| Crystal | Space group | System | Functional | Result |
|---|---|---|---|---|
| KLuW2O8 | C2/c | - | DFT-PBEsol | computed max. energy gap near EF 3.466 eV; computed E_LUMO − E_HOMO 3.466 eV |
| HgCsBrI2 | P2_1/m, monoclinic | (110) surface plane, 10.2 Å thick layer | DFT-HSE06 | computed electronic band gap 3.61 eV |